- substitutional H on an O site in amorphous indium silicon oxide (In/Si = 14/1): HISS (remark: a learned potential made the glass; not checked against measurements; some of its traps are shallow in r2SCAN, and may ionise in a larger cell; leaves out sites that trap nothing; at some sites another trap is over 1 eV lower) σ of ε(+1/-1) over sites 0.41 eV, spread (1σ) of the +1/-1 defect transition level over sites, once any downhill hop has occurred in each charge state 0.46 eV